First-principles data

formula; symmetry; case; theory; remark; result
In₄AlNAs₃Sb; #8; -; PET-OMAD-S (machine-learned potential); doubtful: the cell and its end members may not have kept one structure; Al₅NAs₃Sb–In₅NAs₃Sb mixing energy (Cm endmembers as reference) 25.28 meV per atom
VPtGa intermetallic; #107; (110) face, 3.9 Å thick; DFT-r2SCAN; -; work function 4.65 eV
Ca₂HfO₄ (calcium hafnium oxide); #55; zirconium substitutional on hafnium, 1 out of 4; DFT-r2SCAN; -; "unit-cell parameter a 5.711 Å; unit cell dimension b 9.849 Å; c 3.270 Å; average distance from the dopant site to its 6 nearest neighbors 2.123 Å; volumetric strain based on volume per atom 0.247 %"
CuAu2Te4; C2/m; Br substituting for Te (7-fold site), 1 in 16; DFT-PBEsol; -; near-Fermi-level density of states (DOS, window half-width ≈ 0.4 eV) 0.482 states/eV per atom